compound  space group  system  theory  remark  ΔEf [eV]
Hf5Rh4Cu intermetallic  #123  neutral copper vacancy (V_Cu), 40-atom supercell, referenced to the pure elements  PET-OMat-S (machine-learned potential)  -  1.3
Ca3Ru4Ga4  I-43m  neutral Ca vacancy, 33-atom cell, from the pure elements  optB88-vdW  doubtful: it includes the strain energy of another functional's geometry  3.1
Ba3MgAg2 intermetallic  #123  neutral silver antisite on the magnesium site (Ag_Mg), 24-atom supercell, referenced to the pure elements  WC  doubtful: it includes the strain energy of another functional's geometry  0.2
Sc3In3Ga2N8 (scandium indium gallium nitride)  #12  neutral indium vacancy (V_In) (site 1 of 2), 48-atom supercell, referenced to the pure elements  DFT-r2SCAN  -  4.5
Hf2TiZrO8  I-4  neutral Ti vacancy, 48-atom cell, from the pure elements  MACE-MPA-0 (machine-learned potential)  -  14.3
NiNbO4 (nickel niobium oxide)  #109  neutral niobium vacancy (V_Nb), 36-atom supercell, referenced to the pure elements  r2SCAN+rVV10  -  15.6
CoGa4Al intermetallic  #140  neutral gallium vacancy (V_Ga), 24-atom supercell, referenced to the pure elements  SOGGA11  doubtful: it includes the strain energy of another functional's geometry  0.3
ordered Sn0.4375Ge0.5625  #8  neutral germanium vacancy (V_Ge) (site 3 of 9), Sn-rich limit, 48-atom supercell  DFT-r2SCAN  doubtful: a label or description may not fit the structure that was computed  0.6
ZrIrIn5 intermetallic  #123  neutral indium vacancy (V_In) (11-fold site), 28-atom supercell, referenced to the pure elements  vdW-DF2  doubtful: it includes the strain energy of another functional's geometry  -0.7
CaW2B6 (calcium tungsten boride)  #71  neutral interstitial nitrogen (N_i), 27-atom supercell, referenced to the pure elements  rev-vdW-DF2  doubtful: it includes the strain energy of another functional's geometry  1.0
ZrGe5N8  I-4  neutral N vacancy (next to 3 Ge), 28-atom cell, from the pure elements  r2SCAN+D3(BJ)  doubtful: it includes the strain energy of another functional's geometry  2.8
Zr5Sn3S (zirconium tin sulfide)  #193  neutral tin vacancy (V_Sn), 36-atom supercell, referenced to the pure elements  DFT-r2SCAN  -  3.8